{"compound": "α-cristobalite SiO2(101) surface with 4.9 single silanol groups per nm²", "system": "band of the O-H stretch of OH bonded to Hf and Si (one mode per cell) at the reacting site before the step Hf-O-H* + Zr(NMe2)4 → Hf-O-Zr(NMe2)3* + HNMe2 (earlier: HfCl4 binds at O-H and loses Cl as HCl, then H2O replaces the grafted group's Cl with OH, releasing HCl (three times)), supercell cross-section 1.6 nm²", "method": "rev-vdW-DF2", "remark": "such values missed their lab check in r2SCAN+rVV10", "harmonic wavenumber [cm-1]": 3574}
{"compound": "uncovered (0001) face of ruthenium", "system": "band of the symmetric stretch of H bonded to Ru and Si (mixed with the antisymmetric stretch of H bonded to Ru and Si; 2 modes per cell) at the reacting site before the step Cl* + SiH3* → SiH3Cl (earlier: SiH3Cl dissociates at its bond to Cl), supercell cross-section 1.0 nm²", "method": "r2SCAN+rVV10", "remark": "such values missed their lab check in r2SCAN+rVV10", "harmonic wavenumber (intensity-weighted mean) [cm-1]": 1778, "harmonic wavenumber with D in place of H [cm-1]": 1263}
{"compound": "bare amorphous InGaZnO4", "system": "band of the Al-O stretch of O bonded to Al and three Zn (mixed with the motion of the slab's own bonds; one mode per cell) at the reacting site before the step AlMe2* → AlMe* + Me* (earlier: AlMe3 monomer dissociates at its bond to Me), supercell cross-section 1.2 nm²", "method": "PBEsol", "remark": "such values missed their lab check in r2SCAN+rVV10; one small patch, and a learned potential made the glass", "harmonic wavenumber [cm-1]": 656}
{"compound": "HfO2 (hafnium oxide)", "space_group": "Pca21, no. 29", "system": "(Ti_Hf + H_i) complex, charge -3, C1 symmetry, local vibrational mode: the highest of 3", "method": "RPBE at r2SCAN's lattice", "harmonic wavenumber [cm-1]": 1554}
{"compound": "β-Si3N4(0001) surface terminated with 6.0 NH2 and 6.0 NH per nm²", "system": "band of the free N-H stretch of hydrogen-bonded NH2 bonded to Si (the higher in wavenumber of 2 such; one mode per cell) at the reacting site after the step N-HfCl(NH2)2* + NH3 → N-Hf(NH2)3* + HCl (earlier: HfCl4 binds at N-H and loses Cl as HCl, then NH3 replaces the grafted group's Cl with NH2, releasing HCl (twice)), supercell cross-section 1.5 nm²", "method": "r2SCAN+rVV10", "remark": "such values missed their lab check in r2SCAN+rVV10; the product may have lower forms", "harmonic wavenumber [cm-1]": 3559, "harmonic wavenumber with D in place of H [cm-1]": 2610}
{"compound": "Si (001) (2×1 phase, H-capped elsewhere)", "system": "loss peak (mostly the Ge-H stretch of GeH bonded to Ge and two Si) in the infrared difference spectrum (after less before, reacting groups only, field normal to the surface, 20 cm-1 line width) of the step Br* + H* → HBr(g) (at the two atoms of one dimer (Ge-Br and Ge-H)), supercell cross-section 2.4 nm²", "method": "r2SCAN+rVV10", "remark": "the product may have lower forms", "harmonic wavenumber [cm-1]": 2087}
{"compound": "corundum (alumina)", "system": "(C_Al + Y_Al) complex, charge +2, C1 symmetry, local vibrational mode: the 2nd highest of 3", "method": "PBEsol at r2SCAN's lattice", "remark": "its lab check passed, but had no case like this", "harmonic wavenumber [cm-1]": 1394}
{"compound": "bixbyite In2O3", "space_group": "Ia-3", "system": "Mo on In's site next to interstitial O, charge 0, C1 symmetry, local vibrational mode: the highest of 6", "method": "r2SCAN", "remark": "its lab check passed, but had no case like this", "harmonic wavenumber [cm-1]": 808, "harmonic wavenumber (¹⁸O in place of ¹⁶O at the defect's O) [cm-1]": 782, "harmonic wavenumber (¹⁸O in place of ¹⁶O at an O 2.39 Å from the defect's O) [cm-1]": 802}
{"compound": "uncovered (110) face of molybdenum", "system": "band of the bend of CH bonded to two C and Mo (mixed with the C-C stretch of CH bonded to two C and Mo; bend of CH bonded to two C and two Mo; the highest in wavenumber of 3 such; one mode per cell) at the reacting site after the step C5H5* → C5H4* + H* (earlier: Cp is adsorbed alone), supercell cross-section 1.1 nm²", "method": "rev-vdW-DF2", "remark": "such values missed their lab check in r2SCAN+rVV10; the product may have lower forms", "harmonic wavenumber [cm-1]": 1348}
{"compound": "uncovered (111) face of rhodium", "system": "band of the symmetric Rh-O stretch of O bonded to C and three Rh (mixed with the motion of the slab's own bonds; skeletal bend at Rh bonded to O and 9 Rh; one mode per cell) at the reacting site before the step OMe* → O* + CH3* (earlier: OMe is adsorbed alone), supercell cross-section 1.0 nm²", "method": "PBEsol", "remark": "such values missed their lab check in r2SCAN+rVV10", "harmonic wavenumber [cm-1]": 323}
{"compound": "2H-tungsten diselenide", "space_group": "P63/mmc, no. 194", "system": "(N_Se + Ta_W) complex, 2H polytype, at the measured lattice, charge 0, Cs symmetry, local vibrational mode: the 2nd highest of 4", "method": "r2SCAN", "harmonic wavenumber [cm-1]": 596, "harmonic wavenumber (¹⁵N in place of ¹⁴N at the defect's N) [cm-1]": 577}